Relaxed structures from a DFT study of an adatom of Fe on free-standing monolayer h-BN

They can include metastable forms and reference structures, such as a clean host or a free molecule. Learned potentials proposed many of the starting structures, and made any amorphous part.

A slab (B81FeN81, charge +1, net moment 5 μB), relaxed in HSE06:
163
Lattice="22.4557 0 0 -11.2278 19.4472 0 0 0 16" pbc="T T F"
N 9.976 1.437 6.938
N 12.47 1.437 6.933
N 14.965 1.437 6.938
B 8.734 2.16 6.95
B 11.224 2.159 6.938
B 13.716 2.159 6.937
B 16.207 2.16 6.949
N 11.223 3.598 6.943
N 13.717 3.598 6.943
B 12.47 4.319 6.944
B 14.962 4.32 6.949
N 12.47 5.758 6.949
N 1.242 7.917 6.949
B -2.503 8.641 6.948
B -0.006 8.641 6.945
B 2.491 8.641 6.946
N -4.996 10.079 6.948
N -2.501 10.079 6.941
N -0.005 10.079 6.936
N 2.49 10.079 6.937
N 4.986 10.079 6.944
B -3.749 10.799 6.942
B -1.253 10.8 6.935
B 1.242 10.8 6.933
B 3.738 10.8 6.937
B 6.234 10.799 6.945
N -3.749 12.24 6.94
N -1.253 12.24 6.929
N 1.242 12.24 6.926
N 3.738 12.24 6.931
N 6.233 12.24 6.943
B -4.995 12.957 6.947
B -2.5 12.96 6.932
B -0.005 12.961 6.925
B 2.49 12.961 6.926
B 4.985 12.96 6.934
N -4.996 14.401 6.947
N -2.501 14.401 6.928
N -0.006 14.401 6.921
N 2.49 14.401 6.922
N 4.986 14.401 6.931
B -3.746 15.119 6.935
B -1.252 15.121 6.923
B 1.242 15.121 6.92
B 3.737 15.121 6.925
B 6.231 15.119 6.938
N -3.749 16.563 6.932
N -1.253 16.563 6.922
N 1.242 16.563 6.92
N 3.738 16.563 6.924
N 6.234 16.563 6.935
B -4.99 17.28 6.943
B -2.498 17.282 6.928
B -0.004 17.283 6.922
B 2.489 17.283 6.922
B 4.982 17.282 6.93
B 7.475 17.28 6.946
N -4.995 18.724 6.949
N -2.5 18.724 6.934
N -0.005 18.724 6.925
N 2.49 18.724 6.926
N 4.985 18.724 6.935
B -3.74 19.445 6.946
B -1.25 19.445 6.932
B 1.242 19.444 6.927
B 3.734 19.445 6.932
B 6.225 19.445 6.947
N 4.986 1.437 7.003
N 7.481 1.438 6.957
N 17.459 1.438 6.956
N 19.954 1.438 7
B 1.242 2.185 7.01
B 3.762 2.17 7.042
B 6.245 2.162 6.98
B 18.696 2.162 6.978
B 21.179 2.17 7.038
N -1.254 3.597 7.012
N 1.242 3.601 6.983
N 3.739 3.597 7.016
N 6.234 3.598 6.984
N 8.729 3.598 6.956
N 16.211 3.598 6.954
N 18.706 3.598 6.98
B -0.013 4.329 6.986
B 2.497 4.329 6.988
B 4.996 4.325 6.99
B 7.487 4.322 6.967
B 9.979 4.32 6.95
B 17.453 4.322 6.964
B 19.945 4.325 6.986
N -2.502 5.758 6.97
N -0.007 5.758 6.969
N 2.491 5.758 6.971
N 4.987 5.758 6.973
N 7.482 5.759 6.963
N 9.976 5.759 6.953
N 14.964 5.759 6.951
N 17.459 5.759 6.96
B -1.258 6.483 6.963
B 1.242 6.483 6.96
B 3.742 6.483 6.966
B 6.238 6.482 6.964
B 8.731 6.48 6.957
B 11.224 6.479 6.952
B 13.716 6.479 6.951
B 16.209 6.48 6.954
B 18.703 6.482 6.96
N -3.749 7.919 6.952
N -1.254 7.918 6.951
N 3.738 7.918 6.954
N 6.234 7.919 6.956
N 8.729 7.919 6.956
N 11.223 7.919 6.955
N 13.717 7.919 6.954
N 16.212 7.919 6.953
B 4.988 8.641 6.951
B 7.483 8.64 6.954
B 9.977 8.638 6.956
B 12.47 8.638 6.957
B 14.964 8.638 6.954
B 17.458 8.64 6.951
N 7.481 10.079 6.951
N 9.976 10.079 6.959
N 12.47 10.079 6.963
N 14.965 10.079 6.957
B 8.728 10.797 6.956
B 11.223 10.796 6.965
B 13.717 10.796 6.964
B 16.212 10.797 6.954
N -6.244 12.24 6.956
N 8.728 12.24 6.959
N 11.223 12.239 6.975
N 13.717 12.239 6.974
B 7.48 12.957 6.95
B 9.975 12.954 6.971
B 12.47 12.952 6.984
B 14.966 12.954 6.969
N -7.491 14.4 6.977
N 7.481 14.401 6.95
N 9.976 14.4 6.98
N 12.47 14.399 7.004
B -6.241 15.114 6.962
B 8.725 15.114 6.965
B 11.222 15.109 7.004
B 13.719 15.108 7.002
N -8.739 16.562 7.027
N -6.244 16.561 6.959
N 8.729 16.561 6.963
N 11.224 16.562 7.029
B -7.483 17.269 6.98
B 9.968 17.269 6.983
N -7.486 18.721 6.961
N 7.479 18.724 6.951
N 9.971 18.721 6.964
B -8.709 19.431 6.996
B -6.227 19.444 6.967
B 8.712 19.444 6.968
B 11.194 19.431 6.997
N -0.001 1.433 7.092
N 2.485 1.432 7.097
B 12.47 17.254 7.066
N -9.985 18.732 7.127
Fe 1.248 0.665 9.08

A slab (B81FeN81, net moment 4 μB), relaxed in HSE06:
163
Lattice="22.4557 0 0 -11.2278 19.4472 0 0 0 16" pbc="T T F"
B 7.49 0.002 0.043
B 9.984 0.002 0.037
B 12.478 0.002 0.037
B 14.972 0.002 0.045
N 7.489 1.443 0.045
N 9.984 1.443 0.037
N 12.478 1.443 0.036
N 14.973 1.443 0.042
B 8.736 2.163 0.041
B 11.231 2.163 0.035
B 13.725 2.163 0.036
B 16.22 2.164 0.044
N 8.736 3.603 0.04
N 11.231 3.603 0.034
N 13.726 3.604 0.032
N 16.22 3.604 0.036
N 18.715 3.605 0.044
B -2.493 4.326 0.043
B 7.489 4.324 0.043
B 9.983 4.324 0.035
B 12.478 4.324 0.031
B 14.973 4.324 0.031
B 17.468 4.325 0.035
N -2.492 5.766 0.032
N 0.003 5.766 0.042
N 2.499 5.766 0.047
N 4.994 5.764 0.046
N 7.489 5.764 0.04
N 9.984 5.764 0.033
N 12.478 5.764 0.028
N 14.973 5.764 0.026
N 17.468 5.765 0.027
B -3.74 6.486 0.026
B -1.244 6.486 0.033
B 1.251 6.486 0.041
B 3.747 6.485 0.044
B 6.241 6.484 0.041
B 8.736 6.484 0.035
B 11.231 6.484 0.029
B 13.726 6.484 0.025
B 16.221 6.485 0.024
N -3.739 7.926 0.021
N -1.244 7.926 0.027
N 1.251 7.926 0.034
N 3.746 7.925 0.038
N 6.241 7.925 0.037
N 8.736 7.925 0.033
N 11.231 7.925 0.028
N 13.726 7.925 0.022
N 16.221 7.925 0.02
B -4.987 8.645 0.02
B -2.492 8.646 0.023
B 0.004 8.646 0.029
B 2.499 8.646 0.035
B 4.994 8.645 0.037
B 7.489 8.645 0.035
B 9.984 8.645 0.031
B 12.479 8.645 0.025
B 14.974 8.645 0.02
N -4.987 10.086 0.018
N -2.492 10.086 0.02
N 0.004 10.086 0.026
N 2.499 10.086 0.032
N 4.994 10.086 0.035
N 7.489 10.085 0.035
N 9.984 10.085 0.032
N 12.479 10.085 0.025
N 14.974 10.085 0.019
B -6.234 10.806 0.019
B -3.739 10.806 0.019
B -1.244 10.806 0.023
B 1.251 10.806 0.029
B 3.746 10.806 0.034
B 6.241 10.805 0.037
B 8.736 10.805 0.036
B 11.231 10.805 0.03
B 13.726 10.805 0.023
N -6.234 12.246 0.02
N -3.739 12.246 0.02
N -1.244 12.247 0.023
N 1.251 12.247 0.029
N 3.746 12.246 0.036
N 6.241 12.246 0.04
N 8.736 12.245 0.041
N 11.231 12.245 0.035
N 13.727 12.245 0.025
B -7.481 12.965 0.025
B -4.986 12.966 0.022
B -2.491 12.967 0.023
B 0.004 12.967 0.027
B 2.498 12.967 0.034
B 4.993 12.966 0.04
B 7.488 12.965 0.045
B 9.984 12.965 0.043
B 12.479 12.965 0.034
N -7.481 14.406 0.03
N -4.986 14.407 0.025
N -2.491 14.407 0.025
N 0.004 14.407 0.029
N 2.498 14.407 0.036
N 4.993 14.407 0.045
N 12.48 14.405 0.042
B -8.728 15.125 0.041
B -6.233 15.127 0.032
B -3.739 15.127 0.028
B -1.244 15.128 0.029
B 1.251 15.128 0.034
B 3.746 15.127 0.043
N -6.233 16.567 0.04
N -3.738 16.568 0.033
N -1.244 16.568 0.031
N 1.251 16.568 0.036
N 3.746 16.568 0.045
B -4.985 17.288 0.04
B -2.491 17.288 0.034
B 0.003 17.288 0.034
B 2.498 17.288 0.041
N -4.985 18.729 0.046
N -2.491 18.729 0.037
N 0.003 18.729 0.035
N 2.498 18.729 0.04
B 2.505 0.001 0.094
B 4.996 0.002 0.059
B 17.465 0.003 0.064
B 19.953 0.006 0.104
N 2.499 1.443 0.095
N 4.994 1.443 0.063
N 17.467 1.443 0.056
N 19.962 1.445 0.079
N 0.003 1.453 0.116
B -1.246 2.17 0.083
B 1.253 2.168 0.095
B 3.747 2.163 0.075
B 6.242 2.163 0.053
B 18.714 2.165 0.059
N -1.245 3.607 0.055
N 1.252 3.607 0.068
N 3.746 3.604 0.064
N 6.241 3.603 0.051
B 0.004 4.326 0.056
B 2.5 4.326 0.06
B 4.994 4.324 0.054
N 7.488 14.406 0.053
N 9.984 14.406 0.054
B 6.24 15.126 0.054
B 8.735 15.123 0.063
B 11.232 15.124 0.058
N -8.727 16.565 0.053
N 6.24 16.567 0.061
N 8.734 16.565 0.08
N 11.232 16.565 0.078
B -9.972 17.284 0.081
B -7.479 17.287 0.054
B 4.992 17.288 0.054
B 7.486 17.287 0.077
B 9.982 17.277 0.104
N -9.968 18.723 0.115
N -7.478 18.728 0.067
N 4.992 18.729 0.054
N 7.485 18.728 0.081
N 9.977 18.725 0.137
B 0.011 0.006 0.179
Fe 10.67 19.108 2.363

A slab (B81FeN81, net moment 4 μB), relaxed in HSE06:
163
Lattice="22.4557 0 0 -11.2278 19.4472 0 0 0 16" pbc="T T F"
B 7.482 0.007 0.034
B 9.976 0.007 0.023
B 12.471 0.007 0.017
B 14.965 0.007 0.017
B 17.46 0.008 0.023
B 19.954 0.009 0.036
N 4.986 1.448 0.043
N 7.481 1.447 0.032
N 9.976 1.447 0.022
N 12.471 1.447 0.016
N 14.966 1.447 0.013
N 17.461 1.448 0.015
N 19.955 1.449 0.021
N -0.005 1.451 0.031
N 2.492 1.45 0.045
B -1.253 2.17 0.02
B 1.244 2.17 0.033
B 3.74 2.169 0.039
B 6.234 2.168 0.034
B 8.729 2.167 0.026
B 11.224 2.167 0.018
B 13.718 2.168 0.013
B 16.213 2.168 0.011
B 18.708 2.169 0.013
N -1.252 3.61 0.01
N 1.243 3.61 0.02
N 3.739 3.609 0.027
N 6.234 3.608 0.027
N 8.729 3.608 0.023
N 11.224 3.608 0.016
N 13.718 3.608 0.01
N 16.213 3.608 0.006
N 18.708 3.609 0.006
B -2.5 4.329 0.006
B -0.004 4.33 0.012
B 2.491 4.329 0.021
B 4.987 4.329 0.025
B 7.481 4.328 0.024
B 9.976 4.328 0.019
B 12.471 4.328 0.013
B 14.966 4.328 0.007
B 17.461 4.329 0.004
N -2.499 5.77 0.002
N -0.004 5.77 0.007
N 2.491 5.77 0.015
N 4.986 5.769 0.02
N 7.481 5.769 0.021
N 9.976 5.768 0.018
N 12.471 5.768 0.012
N 14.966 5.769 0.005
N 17.461 5.769 0.002
B -3.747 6.489 0.001
B -1.252 6.49 0.004
B 1.244 6.49 0.01
B 3.739 6.489 0.017
B 6.234 6.489 0.02
B 8.729 6.489 0.02
B 11.224 6.488 0.015
B 13.719 6.489 0.009
B 16.214 6.489 0.003
N -3.747 7.93 0.001
N -1.252 7.93 0.003
N 1.244 7.93 0.009
N 3.739 7.93 0.015
N 6.234 7.929 0.02
N 8.729 7.929 0.02
N 11.224 7.929 0.017
N 13.719 7.929 0.009
N 16.214 7.929 0.003
B -4.994 8.649 0.003
B -2.499 8.65 0.002
B 4.986 8.65 0.019
B 7.481 8.649 0.022
B 9.976 8.649 0.021
B 12.471 8.649 0.015
B 14.966 8.649 0.007
B -0.004 8.65 0.006
B 2.491 8.65 0.013
N -4.994 10.09 0.005
N -2.499 10.09 0.004
N -0.004 10.091 0.007
N 2.491 10.091 0.014
N 4.986 10.09 0.02
N 7.481 10.09 0.025
N 9.976 10.089 0.026
N 12.471 10.089 0.019
N 14.967 10.089 0.01
B -6.241 10.809 0.009
B -3.746 10.81 0.006
B -1.251 10.811 0.007
B 1.244 10.811 0.012
B 3.739 10.811 0.018
B 6.233 10.81 0.025
B 8.728 10.809 0.029
B 11.224 10.809 0.028
B 13.719 10.809 0.018
N -6.241 12.25 0.014
N 8.728 12.25 0.037
N 11.224 12.249 0.038
N 13.72 12.249 0.025
N -3.746 12.251 0.01
N -1.251 12.251 0.01
N 1.244 12.251 0.014
N 3.739 12.251 0.02
N 6.233 12.251 0.029
B -7.488 12.969 0.024
B -4.993 12.971 0.016
B -2.499 12.971 0.012
B -0.004 12.971 0.013
B 2.491 12.971 0.018
B 4.986 12.971 0.027
B 7.48 12.97 0.038
B 9.975 12.967 0.046
B 12.472 12.968 0.04
N -7.487 14.409 0.035
N -4.993 14.411 0.023
N -2.498 14.412 0.017
N -0.004 14.412 0.015
N 2.491 14.412 0.019
N 4.986 14.412 0.028
N 7.48 14.411 0.044
B -6.239 15.131 0.036
B -3.745 15.132 0.023
B -1.251 15.132 0.017
B 1.243 15.132 0.018
B 3.738 15.132 0.023
B 6.232 15.132 0.036
N -6.239 16.572 0.048
N -3.745 16.573 0.029
N -1.251 16.573 0.02
N 1.243 16.573 0.018
N 3.738 16.573 0.022
N 6.232 16.573 0.034
B -4.992 17.293 0.04
B -2.498 17.293 0.025
B -0.004 17.293 0.019
B 2.49 17.293 0.019
B 4.984 17.294 0.026
B 7.477 17.294 0.043
N -4.994 18.734 0.044
N -2.499 18.734 0.027
N -0.004 18.734 0.019
N 2.491 18.734 0.017
N 4.985 18.734 0.022
N 7.48 18.734 0.034
B -0.006 0.013 0.059
B 2.494 0.012 0.071
B 4.987 0.007 0.054
N 9.974 14.409 0.062
N 12.473 14.409 0.059
B -8.732 15.127 0.062
B 8.726 15.131 0.058
B 11.222 15.121 0.084
N -8.729 16.567 0.093
N 8.725 16.572 0.061
N 11.217 16.569 0.116
B -7.483 17.293 0.073
B 9.965 17.297 0.083
N -9.985 18.743 0.091
N -7.489 18.734 0.072
N 9.974 18.736 0.055
B -9.977 17.297 0.153
Fe 11.906 16.974 2.343

A slab (B81FeN81, net moment 4 μB), relaxed in HSE06:
163
Lattice="22.4557 0 0 -11.2278 19.4472 0 0 0 16" pbc="T T F"
B 9.979 -0.001 6.849
B 12.474 -0.001 6.843
B 14.968 -0.001 6.844
N 12.474 1.44 6.843
N 14.968 1.44 6.842
N 17.463 1.44 6.848
B 11.226 2.16 6.847
B 13.721 2.16 6.842
B 16.215 2.16 6.843
N -1.251 3.602 6.849
N 11.226 3.6 6.845
N 13.721 3.6 6.84
N 16.216 3.601 6.839
N 18.71 3.601 6.842
B -0.003 4.323 6.847
B 9.979 4.321 6.849
B 12.473 4.321 6.841
B 14.968 4.321 6.837
B 17.463 4.321 6.837
B 19.957 4.322 6.841
N -2.498 5.762 6.832
N -0.002 5.763 6.835
N 2.493 5.763 6.844
N 7.484 5.761 6.85
N 9.979 5.761 6.845
N 12.473 5.761 6.839
N 14.968 5.761 6.834
N 17.463 5.761 6.832
B -1.25 6.483 6.831
B 1.246 6.483 6.836
B 3.741 6.483 6.844
B 6.236 6.482 6.847
B 8.731 6.481 6.846
B 11.226 6.481 6.841
B 13.721 6.481 6.836
B 16.216 6.481 6.831
B 18.711 6.482 6.829
N -3.745 7.922 6.826
N -1.25 7.923 6.826
N 1.246 7.923 6.83
N 3.741 7.923 6.837
N 6.236 7.922 6.842
N 8.731 7.922 6.842
N 11.226 7.922 6.839
N 13.721 7.922 6.834
N 16.216 7.922 6.829
B -2.497 8.642 6.825
B -0.002 8.643 6.827
B 2.493 8.643 6.832
B 4.989 8.643 6.838
B 7.484 8.642 6.841
B 9.978 8.642 6.841
B 12.473 8.642 6.837
B 14.968 8.642 6.832
B 17.463 8.642 6.827
N -4.992 10.082 6.826
N -2.497 10.083 6.824
N -0.002 10.083 6.825
N 2.493 10.083 6.83
N 4.988 10.083 6.836
N 7.483 10.083 6.841
N 9.978 10.082 6.842
N 12.473 10.082 6.839
N 14.969 10.082 6.832
B -3.744 10.803 6.825
B -1.249 10.803 6.825
B 1.246 10.803 6.828
B 3.741 10.803 6.834
B 6.236 10.803 6.839
B 8.731 10.802 6.843
B 11.226 10.802 6.843
B 13.721 10.802 6.838
B 16.216 10.802 6.83
N -6.239 12.243 6.833
N -3.744 12.243 6.827
N -1.249 12.243 6.826
N 1.246 12.244 6.829
N 3.741 12.244 6.834
N 6.236 12.243 6.841
N 8.731 12.243 6.846
N 11.226 12.242 6.848
N 13.721 12.242 6.843
B -4.991 12.962 6.832
B -2.496 12.963 6.828
B -0.002 12.964 6.829
B 2.493 12.964 6.833
B 4.988 12.964 6.839
B 7.483 12.963 6.846
B 14.969 12.962 6.842
N -4.991 14.403 6.838
N -2.496 14.404 6.832
N -0.001 14.404 6.832
N 2.493 14.404 6.835
N 4.988 14.404 6.842
B -6.238 15.122 6.849
B -3.743 15.124 6.839
B -1.249 15.124 6.834
B 1.246 15.125 6.835
B 3.741 15.125 6.839
B 6.235 15.124 6.848
N -3.743 16.564 6.847
N -1.248 16.565 6.839
N 1.246 16.565 6.838
N 3.741 16.565 6.842
B -2.496 17.285 6.846
B -0.001 17.285 6.84
B 2.493 17.285 6.84
B 4.988 17.285 6.847
N -0.001 18.726 6.843
N 2.493 18.726 6.842
N 4.988 18.726 6.847
B 4.994 -0.001 6.9
B 7.486 -0.001 6.865
B 17.462 -0.001 6.852
B 19.955 0 6.871
B 22.443 0.003 6.912
N -0.004 1.442 6.886
N 2.493 1.45 6.92
N 4.989 1.44 6.899
N 7.484 1.44 6.868
N 9.979 1.44 6.851
N 19.957 1.44 6.863
B 1.244 2.167 6.888
B 3.743 2.165 6.898
B 6.237 2.16 6.879
B 8.731 2.16 6.858
B 18.709 2.161 6.851
B 21.203 2.162 6.866
N 1.245 3.604 6.858
N 3.742 3.604 6.871
N 6.236 3.601 6.867
N 8.731 3.6 6.856
B 2.494 4.323 6.858
B 4.99 4.323 6.863
B 7.484 4.321 6.858
N 4.989 5.763 6.85
B 9.978 12.962 6.852
B 12.474 12.962 6.852
N -7.486 14.402 6.851
N 7.483 14.404 6.851
N 9.978 14.403 6.86
N 12.473 14.403 6.864
B 8.73 15.123 6.86
B 11.225 15.12 6.871
B 13.722 15.121 6.867
N -8.733 16.562 6.888
N -6.237 16.562 6.861
N 6.235 16.565 6.851
N 8.73 16.565 6.867
N 11.224 16.562 6.889
B -7.482 17.281 6.89
B -4.989 17.284 6.861
B 7.482 17.285 6.86
B 9.976 17.284 6.884
B 12.471 17.274 6.912
N -9.989 18.722 6.946
N -7.479 18.72 6.922
N -4.989 18.725 6.873
N -2.495 18.726 6.852
N 7.482 18.726 6.86
N 9.975 18.726 6.888
B 2.501 0.004 6.985
Fe -9.303 19.119 9.176

A slab (B81FeN81, charge -1, net moment 3 μB), relaxed in HSE06:
163
Lattice="22.4557 0 0 -11.2278 19.4472 0 0 0 16" pbc="T T F"
N 0 1.441 5.94
N -9.98 18.727 5.936
N 9.98 18.727 5.942
B 0.001 0 5.953
B 2.493 0 5.956
B 4.988 -0.001 5.967
B 7.484 -0.001 5.973
B 9.98 -0.001 5.975
B 12.476 -0.001 5.975
B 14.971 -0.001 5.973
B 17.467 -0.001 5.968
B 19.963 0 5.958
N 2.495 1.441 5.95
N 4.99 1.44 5.964
N 7.485 1.44 5.971
N 9.98 1.44 5.973
N 12.475 1.44 5.973
N 14.971 1.44 5.971
N 17.466 1.44 5.966
N 19.961 1.441 5.954
B -1.246 2.159 5.957
B 1.246 2.159 5.956
B 3.74 2.159 5.963
B 6.236 2.16 5.97
B 8.732 2.16 5.973
B 11.228 2.16 5.973
B 13.724 2.16 5.973
B 16.22 2.16 5.97
B 18.716 2.16 5.965
N -1.247 3.602 5.96
N 1.248 3.602 5.959
N 3.742 3.601 5.965
N 6.238 3.601 5.969
N 8.733 3.601 5.971
N 11.228 3.601 5.972
N 13.723 3.601 5.971
N 16.218 3.601 5.97
N 18.713 3.601 5.966
B -2.493 4.321 5.967
B 0 4.32 5.966
B 2.494 4.32 5.967
B 4.988 4.321 5.97
B 7.484 4.321 5.972
B 9.98 4.321 5.973
B 12.476 4.321 5.972
B 14.972 4.321 5.972
B 17.467 4.321 5.97
N -2.495 5.762 5.97
N 0 5.763 5.969
N 2.495 5.762 5.97
N 4.99 5.762 5.971
N 7.485 5.762 5.972
N 9.98 5.762 5.972
N 12.476 5.762 5.972
N 14.971 5.762 5.972
N 17.466 5.762 5.971
B -3.741 6.482 5.973
B -1.247 6.482 5.973
B 1.247 6.482 5.973
B 3.741 6.482 5.973
B 6.236 6.482 5.973
B 8.732 6.482 5.973
B 11.228 6.483 5.973
B 13.724 6.482 5.973
B 16.219 6.482 5.973
N -3.742 7.923 5.974
N -1.247 7.923 5.975
N 1.248 7.923 5.975
N 3.743 7.923 5.975
N 6.238 7.923 5.973
N 8.733 7.923 5.972
N 11.228 7.923 5.972
N 13.723 7.923 5.972
N 16.218 7.923 5.973
B -4.989 8.644 5.975
B -2.494 8.644 5.976
B 0 8.644 5.977
B 2.494 8.644 5.977
B 4.989 8.644 5.975
B 7.484 8.644 5.974
B 9.98 8.644 5.973
B 12.476 8.644 5.973
B 14.971 8.644 5.974
N -4.99 10.084 5.976
N -2.495 10.084 5.978
N 0 10.084 5.979
N 2.495 10.084 5.978
N 4.99 10.084 5.976
N 7.485 10.084 5.973
N 9.98 10.084 5.972
N 12.476 10.084 5.972
N 14.971 10.084 5.973
B -6.237 10.805 5.975
B -3.742 10.805 5.978
B -1.247 10.805 5.979
B 1.247 10.805 5.979
B 3.742 10.805 5.978
B 6.237 10.805 5.975
B 8.732 10.805 5.973
B 11.228 10.806 5.972
B 13.723 10.805 5.973
N -6.237 12.245 5.974
N -3.742 12.245 5.978
N -1.247 12.245 5.981
N 1.248 12.245 5.981
N 3.743 12.245 5.978
N 6.238 12.245 5.974
N 8.733 12.245 5.971
N 11.228 12.245 5.97
N 13.723 12.245 5.971
B -7.485 12.966 5.973
B -4.989 12.966 5.976
B -2.494 12.965 5.979
B 0 12.965 5.98
B 2.495 12.965 5.979
B 4.99 12.965 5.976
B 7.485 12.966 5.973
B 9.98 12.967 5.97
B 12.476 12.967 5.97
N -7.485 14.406 5.97
N -4.99 14.405 5.975
N -2.495 14.405 5.979
N 0 14.405 5.981
N 2.495 14.405 5.979
N 4.99 14.405 5.975
N 7.485 14.405 5.97
N 9.98 14.406 5.965
N 12.476 14.406 5.965
B -8.733 15.128 5.967
B -6.238 15.127 5.973
B -3.742 15.126 5.977
B -1.247 15.125 5.979
B 1.247 15.125 5.979
B 3.742 15.125 5.977
B 6.238 15.126 5.973
B 8.733 15.128 5.968
B 11.228 15.129 5.964
N -8.733 16.566 5.958
N -6.237 16.566 5.969
N -3.742 16.566 5.975
N -1.247 16.566 5.978
N 1.248 16.566 5.978
N 3.742 16.566 5.975
N 6.238 16.566 5.969
N 8.733 16.566 5.96
N 11.228 16.566 5.952
B -9.981 17.289 5.955
B -7.486 17.288 5.965
B -4.991 17.286 5.972
B -2.495 17.286 5.976
B 0 17.286 5.977
B 2.495 17.286 5.976
B 4.991 17.286 5.972
B 7.487 17.287 5.966
B 9.981 17.289 5.957
N -7.485 18.727 5.957
N -4.99 18.727 5.969
N -2.495 18.727 5.974
N 0 18.727 5.975
N 2.495 18.727 5.974
N 4.99 18.727 5.97
N 7.485 18.727 5.961
Fe -10.831 19.433 10.064

A slab (B81FeN81, charge +2, net moment 4 μB), relaxed in rev-vdW-DF2:
163
Lattice="22.5838 0 0 -11.2919 19.5581 0 0 0 16" pbc="T T F"
B 10.038 0.002 7.036
B 12.545 0.002 7.037
N 10.038 1.449 7.04
N 12.546 1.449 7.04
B 11.292 2.174 7.038
N 8.784 3.623 7.048
N 11.292 3.622 7.039
N 13.8 3.623 7.049
B 10.038 4.347 7.042
B 12.546 4.347 7.042
N 7.529 5.795 7.049
N 10.037 5.795 7.043
N 12.546 5.795 7.044
N 15.055 5.795 7.049
B 6.275 6.521 7.049
B 8.785 6.519 7.046
B 11.292 6.517 7.046
B 13.799 6.519 7.046
B 16.309 6.521 7.049
N -3.765 7.968 7.037
N -1.255 7.968 7.033
N 1.255 7.968 7.033
N 3.765 7.968 7.037
N 6.274 7.968 7.044
N 16.31 7.968 7.044
B -5.02 8.693 7.037
B -2.51 8.694 7.028
B 0 8.693 7.025
B 2.51 8.694 7.029
B 5.02 8.693 7.038
N -5.019 10.141 7.035
N -2.51 10.141 7.019
N 0 10.141 7.013
N 2.51 10.141 7.019
N 5.019 10.141 7.036
B -3.764 10.864 7.025
B -1.256 10.867 7.012
B 1.256 10.866 7.012
B 3.764 10.864 7.026
N -3.765 12.315 7.026
N -1.255 12.315 7.009
N 1.255 12.315 7.009
N 3.765 12.315 7.027
B -5.018 13.037 7.044
B -2.508 13.039 7.016
B 0 13.039 7.008
B 2.508 13.039 7.017
B 5.018 13.037 7.045
N -5.02 14.488 7.05
N -2.51 14.488 7.02
N 0 14.488 7.011
N 2.51 14.488 7.022
B -3.761 15.212 7.038
B -1.255 15.213 7.016
B 1.255 15.213 7.017
B 3.761 15.212 7.039
N -3.763 16.662 7.049
N -1.255 16.661 7.023
N 1.254 16.661 7.024
N 3.763 16.662 7.05
B -2.506 17.387 7.037
B 0 17.385 7.024
B 2.506 17.387 7.038
N -2.508 18.835 7.044
N 0 18.834 7.03
N 2.508 18.835 7.045
B 5.033 0.007 7.126
B 7.535 0.003 7.065
B 15.049 0.003 7.066
B 17.551 0.007 7.127
N 5.021 1.451 7.124
N 7.53 1.45 7.068
N 15.054 1.45 7.068
N 17.562 1.451 7.125
B 3.776 2.182 7.138
B 6.281 2.178 7.087
B 8.786 2.175 7.05
B 13.797 2.176 7.051
B 16.303 2.178 7.088
B 18.807 2.182 7.139
N -1.257 3.625 7.117
N 1.257 3.625 7.117
N 3.766 3.623 7.104
N 6.275 3.623 7.074
N 16.309 3.623 7.075
N 18.817 3.623 7.105
B 7.532 4.347 7.055
B 15.052 4.347 7.056
B -2.515 4.354 7.096
B 0 4.353 7.097
B 2.515 4.354 7.096
B 5.025 4.351 7.077
B 17.559 4.351 7.078
N -2.511 5.796 7.067
N 0 5.795 7.066
N 2.511 5.796 7.066
N 5.02 5.796 7.058
N 17.564 5.796 7.059
B -3.767 6.521 7.053
B -1.257 6.523 7.054
B 1.257 6.523 7.054
B 3.767 6.521 7.053
N 8.783 7.967 7.052
N 11.292 7.966 7.057
N 13.801 7.967 7.052
B 7.529 8.689 7.05
B 10.037 8.688 7.062
B 12.547 8.688 7.062
B 15.055 8.689 7.051
N 7.528 10.14 7.06
N 10.037 10.138 7.084
N 12.547 10.138 7.083
N 15.055 10.14 7.06
B -6.272 10.862 7.051
B 6.272 10.862 7.051
B 8.783 10.858 7.083
B 11.292 10.856 7.102
B 13.801 10.858 7.082
N -6.274 12.313 7.061
N 6.274 12.313 7.062
N 8.783 12.311 7.108
N 11.292 12.31 7.141
N 13.801 12.311 7.107
B 7.525 13.029 7.092
B 10.036 13.023 7.147
B 12.548 13.023 7.146
B 15.058 13.029 7.09
N -7.528 14.485 7.103
N 5.02 14.488 7.051
N 7.528 14.485 7.104
B -8.775 15.194 7.141
B -6.268 15.209 7.077
B 6.268 15.209 7.079
B 8.775 15.194 7.142
N -8.775 16.655 7.133
N -6.271 16.662 7.091
N 6.271 16.662 7.093
N 8.775 16.655 7.135
B -7.509 17.386 7.126
B -5.01 17.387 7.076
B 5.01 17.387 7.077
B 7.509 17.386 7.127
N -5.017 18.835 7.088
N 5.017 18.835 7.09
B 0 0.039 7.217
B 2.539 0.017 7.226
B 20.044 0.017 7.226
N 0 1.462 7.17
N 2.512 1.45 7.19
N 20.072 1.45 7.19
B -1.264 2.19 7.157
B 1.264 2.19 7.157
N 10.037 14.484 7.193
N 12.546 14.484 7.193
B 11.292 15.177 7.244
B -10.003 17.366 7.18
B 10.003 17.366 7.181
N -7.525 18.835 7.169
N 7.525 18.835 7.169
N 11.292 16.664 7.314
N -10.039 18.829 7.296
N 10.039 18.829 7.295
Fe 11.292 18.141 8.992
